We ran PBE0-D3(BJ)//ωB97X-D3(BJ) on the gas-phase dissociative electron attachment e⁻ + Nb(NtBu)(OH)3 → Nb(OH)3 + NtBu⁻ (remark: not checked against measurements; a ground state's spin is unsure) and found that its Eth (thermochemical, 0 K) is 5.53 eV.

When the HfOCl + Cl⁻ channel of DEA to gaseous HfOCl2 is calculated with r2SCAN-D4//ωB97X-D3(BJ) (remark: not checked against measurements), the Eth (thermochemical, 0 K) is 1.39 eV.